Q: What does HISS give for SnCu2Y2 (P2/m)?
A: The electronic density of states near the Fermi level (within about 0.4 eV) is 0.524 states/eV per atom.

Q: What does r2SCAN+rVV10 give for MnFe3B2 (Fmm2)?
A: The electronic density of states near the Fermi level (within about 0.4 eV) is 0.523 states/eV per atom, the electron spin polarization in an energy window around EF is -18.95 % and the largest local magnetic moment (spin contribution) is 2.692 μB.

Task: estimate the DFT-HSE06 result for ordered TaNi2Al1.5Ga1.5 (I4/mmm).
Answer: electronic density of states near the Fermi level (within about 0.4 eV) 0.287 states/eV per atom

Task: estimate the DFT-PBEsol result for Ag2AuPt3Pd4La2 (Pm).
Answer: electronic density of states near the Fermi level (within about 0.4 eV) 0.598 states/eV per atom, polycrystalline shear modulus in the Voigt-Reuss-Hill approximation 56.63 GPa, Young's modulus (Voigt–Reuss–Hill average) 151.1 GPa, maximum zone-centre vibrational frequency of the computational cell 262.9 1/cm, energy of mixing ΔE_mix (reference states: LaPd2Pt2Ag and LaPd2Au2Ag, both in space group Imm2) 2.916 meV atom⁻¹ and isotropic Poisson ratio (VRH) 0.334

Task: estimate the TASK result for HfMoCN (P31m).
Answer: electronic density of states near the Fermi level (within about 0.4 eV) 0.393 states/eV per atom

Q: What does DFT-PBEsol give for V2Nb2Ta (Cmcm)?
A: The electronic density of states near the Fermi level (within about 0.4 eV) is 1.512 states/eV per atom, the maximum zone-centre vibrational frequency of the computational cell is 239.0 1/cm and the energy of mixing ΔE_mix (reference states: Ta3V2 and Nb3V2, both in space group I4/mmm) is 4.968 meV atom⁻¹.

Q: What does r2SCAN+rVV10 give for Co2MnNiB2 (Fmm2)?
A: The electronic density of states near the Fermi level (within about 0.4 eV) is 0.365 states/eV per atom, the electron spin polarization in an energy window around EF is -31.33 %, the largest local magnetic moment (spin contribution) is 3.164 μB and the energy of mixing ΔE_mix (reference states: CoNiB and CoMnB, both in space group Fmmm) is -81.75 meV atom⁻¹.

Task: estimate the rev-vdW-DF2 result for AlGa4BN2As4 (Cm).
Answer: electronic density of states near the Fermi level (within about 0.4 eV) 0.086 states/eV per atom